* trigonal HfPtS6Sn in P3m1, No. 156: HSE06+D3(BJ) computed smallest direct gap 2.280 eV
* IrAgCu2Co4 in P3m1: MACE-MPA-0 (machine-learned potential) energy of formation 0.34 eV per atom
* Pt4Ag3 in R3: HSE density of states within about 0.2 eV of the Fermi level 0.405 states/eV per atom
* orthorhombic HfIn4Rh6Ti in Amm2, No. 38, biaxial ε_∥ = +2%, (001) plane: vdW-DF-C09 computed band gap 0.00 eV
* hexagonal CuLaPb in P63mc, No. 186: GGA-PBEsol density 9.288 g/cm³, mean distance to the nearest neighbour 2.872 Å, lattice constant a 4.678 Å, lattice constant c 7.729 Å, mean distance from the La site to its 14 nearest neighbours 3.409 Å
* tetragonal Cu3La2Sn6 in I4mm, No. 107: r²SCAN density of states within about 0.4 eV of the Fermi level 0.370 states/eV per atom
* elpasolite CoCs2F6K: LDA+U net moment 0.40 μB per atom
* MoS3SeW, nanosheet: mTASK hole mass (harmonic mean over directions) 0.438 m_e
* Ca2Ir4InGe3 in P-4m2, -3.6% uniaxial strain along [001]: GGA-PBEsol density of states within about 0.2 eV of the Fermi level 0.440 states/eV per atom, energy relative to the unstrained cell 7.227 meV/atom, uniaxial stress, positive in tension -3.696 GPa
* Mn3Sn2 in Pnma, -2.25% biaxial strain in the (001) plane, other dimensions held: HSE net moment 2.46 μB per atom
* triclinic P2S7 in P-1, No. 2: HSE06+D3(BJ) computed smallest direct gap 2.896 eV
* triclinic C10H18Br2N4Te2Sn in P-1, No. 2: DFT-LDA (remark: doubtful: it includes the strain energy of another functional's geometry) energy of formation -0.21 eV per atom
* cubic Ni4SbZr in F-43m, No. 216, biaxial ε_∥ = +1.2%, (001) plane: PET-OMat-S (machine-learned potential) energy relative to the unstrained cell 1.351 meV/atom, mean in-plane stress, positive in tension 1.339 GPa
* rhombohedral HgSSeZn in R3m, No. 160, biaxial ε_∥ = -1.5%, (0001) plane: GGA-PBEsol volume 23.4 Å³ per atom
* monoclinic CoNi3Ti4 in Cm, No. 8: GGA-PBEsol density 6.751 g/cm³, mean distance to the nearest neighbour 2.483 Å, mean distance from the Ti site to its 12 nearest neighbours 2.719 Å
* tetragonal O2SiSnSr6 in P4/mmm, No. 123: HSE computed smallest direct gap 0.228 eV
* AsCl3 in R-3, at 3 GPa: evGW0@r2SCAN computed band gap 5.66 eV
* trigonal AcLi2NaP2 in P-3m1, No. 164: TASK computed band gap 1.81 eV
* hexagonal CaNiSi2 in P63/mmc, No. 194, [0001] axis strained uniaxially by -1%: PET-OMAD-S (machine-learned potential) volume 16.8 Å³ per atom
* monoclinic La4PdPt3Si4 in C2, No. 5, biaxial ε_∥ = -1%, (001) plane: PET-OMat-S (machine-learned potential) volume 22.3 Å³ per atom
* hexagonal FScSe in P63mc, No. 186: TASK hole mass (harmonic mean over directions) 1.790 m_e
* Pb2ZrO2Se2 in I4/mmm, +1% uniaxial strain along [110]: r2SCAN+SOC hole mass (harmonic mean over directions) 0.255 m_e, energy relative to the unstrained cell 1.303 meV/atom, uniaxial stress, positive in tension 2.020 GPa
* orthorhombic Al4Co2IrNi in Pmm2, No. 25: MACE-MPA-0 (machine-learned potential) energy of formation -0.70 eV per atom
* hexagonal AuGaNiPd3 in P-6m2, No. 187: RPA@r2SCAN energy of formation -0.21 eV per atom